crystal  space group  case  theory  remark  result
monoclinic hafnium oxide  No. 14  B interstitial defect, spin-polarized, total moment 1 μB at charge state -2 and 0 μB at charge state -3, not the lowest-energy structure but a metastable one at charge state -2  DD-r2SCAN  one charge is never the lowest (negative U); the host also self-traps holes; such values missed their lab check  vertical PL energy, valence band hole captured by the defect at q = -3 4.09 eV; optical ionization energy (vertical) for hole detrapping from charge -2 5.97 eV
silicon (Si)  -  Mg on a lattice site, total magnetic moment 3 μB for q = +1 and 2 μB for q = 0  r2SCAN meta-GGA  the spin is unsure; one charge would lose its carrier to a band; such energies were too low in their lab check  photon energy of vertical emission on electron capture at charge +1, if radiative 0.73 eV
β-silicon nitride  -  N-on-Si antisite defect, total magnetic moment 0 μB for q = +1 and 1 μB for q = 0  DD-r2SCAN  a lower electronic state was found; such values missed their lab check  photon energy of vertical emission on electron capture at charge +1, if radiative 2.66 eV; vertical photoionization energy for electron emission from charge state 0 6.55 eV; vertical PL energy, valence band hole captured by the defect at q = 0 0.40 eV; optical ionization energy (vertical) for hole detrapping from charge +1 4.29 eV
α-quartz silica  No. 154  Sc incorporated on the Si sublattice, total magnetic moment 1 μB for q = 0 and 0 μB for q = -1  HISS  such values missed their lab check  photon energy of vertical emission on electron capture at charge 0, if radiative 5.17 eV; vertical photoionization energy for electron emission from charge state -1 8.25 eV; vertical PL energy, valence band hole captured by the defect at q = -1 0.73 eV; optical ionization energy (vertical) for hole detrapping from charge 0 3.81 eV
4H-silicon carbide  -  Ga incorporated on the Si sublattice paired with a vacancy on the C sublattice, on the hexagonal site of Si and the quasi-cubic site of C, magnetic moment 1 μB at charge 0 and 0 μB at charge -1, metastable configuration at charge 0  HSE06 hybrid DFT  such energies were too low in their lab check  photon energy of vertical emission on electron capture at charge 0, if radiative 0.11 eV; vertical photoionization energy for electron emission from charge state -1 1.33 eV; vertical PL energy, valence band hole captured by the defect at q = -1 1.81 eV; optical ionization energy (vertical) for hole detrapping from charge 0 3.03 eV